{"formula": "Cd3Se4Zn(110) surface", "sg": "P-43m", "case": "outermost layer Se, subsurface 2 Cd, from the bulk band edges", "xc": "r2SCAN+rVV10", "ionization energy [eV]": 6.0}